Computed values

Calculations on In3AlGaP5 [No. 8] with DFT (LDA) yield an average volume per atom of 22.7 A^3/atom.
Calculations on Pb2SSe [P4/mmm] with DFT (LDA) (remark: doubtful: it includes the strain energy of another functional's geometry) yield an enthalpy of formation of -0.54 eV per atom.
Calculations on the AgNiIn(100) surface [No. 107] (9.4-Å-thick slab) with DFT (LDA) yield a surface energy of 1.52 J m-2.
With rSCAN, we obtain for a neutral silicon-on-germanium antisite defect (site 1 of 6) in Ge3Si4 [No. 1] (28-atom supercell, Si-rich conditions) (remark: doubtful: it includes the strain energy of another functional's geometry) an energy of formation of 0.03 eV.